r2SCAN meta-GGA gives ordered BaGa<sub>1.5</sub>Al<sub>2.5</sub> (#115) a Ba 5p orbital occupancy per atom of 5.9, a band center ε_5p − E<sub>F</sub> of occupied Ba states of -13.69 eV, a Ga 4s orbital occupancy per atom of 1.1, a band center ε_4s − E<sub>F</sub> of occupied Ga states of -6.57 eV, a Ga 4p orbital occupancy per atom of 2.4 and a band center ε_4p − E<sub>F</sub> of occupied Ga states of -3.08 eV.

r2SCAN meta-GGA gives Ca2 Ga1 Ge2 (#127) an elastic constant C<sub>11</sub> of 75.0 GPa, an elastic constant C<sub>12</sub> of 48.8 GPa, an elastic constant C<sub>13</sub> of 24.2 GPa, an elastic constant C<sub>33</sub> of 131 GPa, an elastic constant C<sub>44</sub> of 47.2 GPa and an elastic constant C<sub>66</sub> of 41.8 GPa.